Computed values

| Compound | Symmetry | Case | Method | Remark | Result |
|---|---|---|---|---|---|
| fluorinated w-ZnO(10-10), 11.9 F nm⁻² | - | surface F atom (bonded to Zn, and to Al of the adsorbate; 0.1 Å below the adsorbate-free surface's top heavy atom) beside reacted AlMe2Cl (split into C2H6Al (on F, O and Zn) and Cl (on Zn)), adsorbed at a surface density of 0.75 × 10¹⁴ per cm² | r2SCAN on r2SCAN+rVV10 geometries | the surface is metastable, as it has a lower form; other products may be lower | ground-state QTAIM charge of F -0.84 e; Bader charge on core-ionised F, counting the hole's positive charge -0.05 e |
| amorphous In-Zn oxide (In:Zn = 1:5) | - | O atom (bonded to 4 Zn at 1.94 to 2.02 Å) (the lower in coupling of 2 such), defect-free, quenched sample 4 | r2SCAN with semicore states | such values missed their lab check; a learned potential made the glass | ¹⁷O NMR quadrupolar coupling parameter C_Q -1.51 MHz |
| In substituting for Hf near the a-HfO2/a-InGaZnO4 interface | - | layer: amorphous HfO2, distance from interface 1: 5.7 Å, bonded atoms: 7 O | TASK | one site in one model; shallow levels aren't counted | lowest-formation-energy charge state with the Fermi level at the valence band edge of amorphous InGaZnO4 1 e; stable charge state with the Fermi level at the conduction band minimum of a-InGaZnO4 -1 e |
| amorphous Ga-Zn mixed oxide with a molar Ga-to-Zn ratio of 5:1 | - | Ga atom (bonded to 4 O; 2.45 Å from the defect) at interstitial H (charge -1; as H on metal; nearest metals Ga at 1.5 Å, Ga at 2.5 Å, Ga at 2.8 Å, Ga at 2.9 Å and Ga at 2.9 Å) | HSE06 on r2SCAN geometries | such values missed their lab check; a learned potential made the glass; usually not the lowest form at this charge; includes a lasting rearrangement of the glass | C_Q(⁷¹Ga) -21.2 MHz |
| InP | F-43m | N on P's site at the P core of the 90° Shockley partial, Burgers vector 1/6⟨112⟩, line along ⟨110⟩, glide plane (111), core structure: glide set, with the double-period reconstruction, one defect per 16.7 Å of line | HSE06 on r2SCAN geometries | not checked against measurements | thermodynamically stable defect charge state at the core, midgap Fermi level 0.00 e; equilibrium charge state q in the bulk for EF = E_VBM + Eg/2 0.00 e; charge transition level ε(0/-2) at the dislocation core, relative to the bulk VBM 1.26 eV |
| FeSi-type ruthenium monosilicide | - | Au_i center, dopant-favourable growth limit, μ_Au − μ_Au(elemental) = 0 eV | r2SCAN with HSE06 band edges | an unsure finite-size correction; a lower state may be missing; not checked against measurements | formation energy in the +1 charge state with the Fermi level at the valence band maximum 6.41 eV; formation energy in the 0 charge state with the Fermi level at the valence band maximum 6.78 eV; formation energy in the -1 charge state with the Fermi level at the valence band maximum 7.27 eV; energy of defect formation with the Fermi level at the gap centre 6.78 eV |
| C–H-terminated 4H-SiC(000-1) (one H on each outermost C) | - | recoil ejection of Si from the surface, Si knocked outward at 0° to the surface normal, starting 1.70 Å below the highest atom, 4 Si-C bonds to the substrate, 0.98 nm² supercell at 0 K | r²SCAN | not checked against measurements | unrelaxed removal energy of neutral Si (all atoms fixed) 13.21 eV |
| monoclinic (P21/c) ZrO2 with Ca on 3.12% of the cation sites, compensating vacancies on 1.56% of the O sites and uncompensated vacancies on 3.12% of the O sites | - | stress-free, one quasi-random Zr31CaO61 cell | r2SCAN+rVV10 | not checked against measurements; a structure wasn't relaxed in its final electronic state | theoretical band gap (counting any defect levels) 0.73 eV |
| Mn at the coincidence boundary between Ru (0001) and trigonal α-quartz SiO2 (0001) terminated by O | - | one solute atom per 0.82 nm², with SiO2 strained -0.9% and -0.9% to fit a 13:4 surface-cell match at 13.9° rotation | r²SCAN | this method missed its lab check; an idealized interface, with no sites tried inside the SiO2; the fracture surfaces are metastable; the bare oxygen-rich face may have a lower form | free-surface minus interface segregation energy per solute atom (Rice-Wang, negative = embrittling), with the solute on the Ru fracture surface 1.13 eV; change in ideal work of separation per area, solute remaining on the Ru surface 0.22 J/m^2 |
| Al(CH3)2 adsorbed on Al/Sc-terminated Al3Sc(111) precovered with 2.5 (MeCp) per nm² | - | slab area 2.03 × 10⁻¹⁴ cm² per cell | optB88-vdW//rev-vdW-DF2 | the same calculation in rev-vdW-DF2 missed its lab check on clean surfaces; the surface itself rearranges; may include a further rebuilding of the surface | formation energy with Al(s), CH4(g) and H2(g) as reference states 0.58 eV |
| reaction Ru(hfac)2(CO)2* → Ru(CF3C(O)CC(CF3)O)(hfac)(CO)2* + H* on Ru(0001) precovered with 5.0 H per nm² | - | 1.59 nm² cell, hfac: hexafluoroacetylacetonate | harmonic transition-state theory on optB88-vdW//rev-vdW-DF2 | the same calculation in rev-vdW-DF2 missed its lab check on clean surfaces' barriers; the search may have missed a lower arrangement of the layer; any barrier to entering the layer is left out; may be too fast, as any rise to the separated fragments isn't counted | common logarithm of the reaction probability per surface collision from the gas phase at 300 °C, layer blocking not included 0.0 |
| HF-mediated Si–N bond cleavage in the Si(OH)3-NHSiH3 cluster model of SiN_x in water | - | with 2 extra explicit water molecules and 1 M etchant, via an associative route | ωB97M-V/SMD//B3LYP-D4 | this method missed its lab check; ωB97M-V's Si-N barriers are far below those from measured etch rates | Gibbs energy of activation at 25 °C taken as the largest increase from the reactants or any preceding minimum 56.0 kJ/mol; lg(k/s⁻¹) per bond from Eyring theory at 25 °C and c(etchant) = 1 mol/L 3.0; log10 k_Eyring (second order, per bond, k in L mol⁻¹ s⁻¹, dilute limit, 25 °C) 3.0 |
| atomic F (one atom) on free-standing graphene with a single-ring hexavacancy lined by 6 O atoms in place of its rim carbons | - | - | r2SCAN+rVV10 | r2SCAN+rVV10 missed the one such barrier measured; an electronic state is unsure | activation barrier for migration from the landing site through the 2D layer 1.79 eV; ETS for permeation (relative to the free atom) -0.62 eV; energy relative to ½ F2 at the transition state for passing through 0.22 eV; energy at the transition state for passing through, with respect to adsorption on the pristine sheet 0.89 eV |
| isolated Na adatom on fully H-terminated diamond(111), one H per top C atom | - | - | transition-state theory on r2SCAN+rVV10 | this method missed its lab check on barriers; a barrier under about 0.01 eV isn't resolved; the prefactor is assumed, and may be tenfold off; only a scale, as the barrier is under 3 kT | surface-diffusion hop rate per path, lowest-barrier direction, 25 °C 6e+12 s⁻¹; surface-diffusion hop rate per path, lowest-barrier direction, 100 °C 7.5e+12 s⁻¹; surface-diffusion hop rate per path, lowest-barrier direction, 250 °C 1.1e+13 s⁻¹; surface-diffusion hop rate per path, lowest-barrier direction, 400 °C 1.4e+13 s⁻¹ |
| InGaZnO4 in the amorphous phase | - | In atom (bonded to 5 O; 3.42 Å from the defect) at an O vacancy holding one H (charge -1; as H on metal; the missing O was bonded to 2 Ga and 1 Zn; nearest metals Ga at 1.4 Å, Zn at 1.9 Å, Ga at 2.3 Å, Ga at 3.0 Å and Zn at 3.4 Å) | r²SCAN | such values missed their lab check, which had only other elements; a learned potential made the glass; it may ionize in a larger cell; metals trap two of the electrons, and in HSE06 such forms are almost never as stable as charge +1 | ¹¹⁵In NMR quadrupolar coupling parameter C_Q 143 MHz; EFG asymmetry parameter η 0.44 |
| tetragonal magnesium fluoride | - | Ir_Mg center | DD-RSH-CAM | the carriers may be the host's own; a charge may not be stable; a further charge may be stable | highest stable charge q 3 e |